First-principles data

Crystal & Symmetry & Method & Theoretical band-gap energy [eV] \\
\hline
Fr$_{2}$TcF$_{6}$ & Fm$\bar{3}$m, #225 & HSE06 & 4.45 \\
C$_{20}$H$_{18}$S$_{2}$ & Cmc2$_{1}$, #36 & HSE06 & 4.18 \\